Simulation summary

Crystal, Case, Method, Remark, Reactant adsorption energy (negative if bound) [eV], ΔE_rxn (separated reactants → separated products) [eV], "Reaction energy at the best site found, after byproduct desorption and relative to the separated reactants [eV]", "Energy of reaction with all products still adsorbed, relative to the isolated reactants [eV]", Gaseous product desorption energy [eV]
α-cristobalite SiO2(101) with 4.9 single silanols per nm², "reaction O-SiHCl2* + N2O → O-SiCl2(OH)* + N2 (oxidant's insertion; following O-H* + SiHCl3 → O-SiHCl2* + HCl; the grafted Si is bonded to one O of the surface), 1.63 nm² cell", rev-vdW-DF2//r²SCAN+rVV10, not checked against measurements, -0.23, -3.52, -3.90, -3.63, 0.11